DFT results

| crystal | symmetry | case | method | remark | result |
|---|---|---|---|---|---|
| TeSe5 | C2 | - | r2SCAN+rVV10 | - | rms displacement of Te along the a axis at 298 K 0.125 Å; rms displacement of Se along the a axis at 298 K 0.139 Å |
| ZrO2 glass | - | iron-for-zirconium substitution (FeZr), mean over sites | HSE06 | this method failed its lab check; a learned potential made the glass; the carrier often lies away from the defect | charge-state transition level (3−/2−) referenced to the VBM 4.98 eV; charge-state transition level (3−/2−) under the CBM 0.23 eV |
| Sr5MgZn2 | I4/mcm | - | r²SCAN | - | first-neighbor distance r(Zn–Zn) 2.69 Å; minimum strontium–zinc bond distance d_min 3.36 Å; minimum strontium–magnesium bond distance d_min 3.70 Å |
| SrIr2Sn2 | I4/mmm | - | r²SCAN | - | electric field gradient Vzz at Ir -6.06 ×10²¹ V/m²; Ir quadrupolar asymmetry parameter ηQ 0.00 |
| Fe2NiIr | Cmmm | - | r²SCAN | - | electric field gradient Vzz at Ir -10.9 ×10²¹ V/m²; Ir quadrupolar asymmetry parameter ηQ 0.66; abs(CQ) for Ir 215 MHz; highest nuclear quadrupole resonance frequency of iridium 115 MHz |
| CeCo4B4-type DyRh4B4 | - | - | r²SCAN | - | lowest bulk plasmon energy 17.83 eV |
| Mo2Cr3C2 | C2/m | - | r2SCAN+SOC | - | μ_orb of Mo (spins ∥ [1 0 −0.92]) 0.000 Bohr magnetons |
| brownmillerite Sr2ScGaO5 | - | magnesium-for-scandium substitution (MgSc), in the growth that favours it most | r2SCAN with HSE06 band edges | further charges may be stable | defect formation energy at mid-gap -0.24 eV |
| C28H8F10S4 | P-1 | - | r2SCAN+rVV10 shifted to the HSE06 gap | - | real refractive index (589 nm) 2.98 |
| SrSc2S4 | Pnma | manganese-for-scandium substitution (MnSc), site 4c at 0.08 0.25 0.9, in the growth that favours it most | r2SCAN with HSE06 band edges | - | defect formation energy at mid-gap 0.44 eV |
| PbAs2O6 | P-31m | Mo on As's site | HSE06 | - | charge-state transition level (−/0) referenced to the VBM 2.76 eV; charge-state transition level (−/0) under the CBM 1.10 eV |
| Mg4TeSe2S | P-4m2 | electrons | r2SCAN+SOC | - | maximum power factor divided by relaxation time at 300 K 2.4 ×10¹⁰ W/(m K² s) |
| Pm-3m Sr3BiN (110) on top of Cmcm CaPtO3 (110) | - | - | r2SCAN+rVV10 with HSE06 band edges | this method missed its lab check | VBO (Sr3BiN − CaPtO3) 1.10 eV |
| Mg2Ga2Se4S | P-3m1 | - | r2SCAN+rVV10 and r2SCAN | - | polaron effective mass mp* (holes) 2.8 m_e |
| Cr6AlGe | Pm-3 | - | r²SCAN | The state that began with all its spins parallel has lost its moments, and lies 96 meV per spin above this order in r2SCAN, which is far less than parallel spins do in the model. So its spins don't follow the model, and none of these values can be relied on | Neel temperature 580 K; maximum magnon velocity 160 km s⁻¹ |
| Cu5AuGe | Cmmm | 197Au Mössbauer spectrum | r²SCAN | - | quadrupole splitting ΔEQ of Au 2.45 mm/s; electric field gradient Vzz at Au 22.6 ×10²¹ V/m²; Au quadrupolar asymmetry parameter ηQ 0.35 |